DFT results

ScNb3 in P63/mmc was studied in r2SCAN meta-GGA, where its volume equals 19.8 Å³/atom.

MgZn3Te4 in P-43m (+1.5% biaxial strain in the (110) plane) was studied in r2SCAN meta-GGA, where its volume equals 30.4 Å³/atom.

monoclinic Ca₄PSbBr₂ in P2/m, No. 10 was studied in DFT (PBEsol) (remark: without LO-TO splitting), where its top optical phonon equals 254 cm-1.

Within DFT-LDA, MgTiCuZn in F-43m (at 10 GPa) is found to have a volume of 13.3 Å³/atom.